First-principles data

[HSE06 defect energies in mass action] 4H-SiC sample with 10^20.25 aluminum impurity atoms per cubic centimeter, grown at an anion share of 1 and a temperature of 2000 °C: log10 p (cm^-3) = 19.29, log10 of the compensating charge concentration in cm⁻³ = 17.55, supersaturation Δμ = 0.147 eV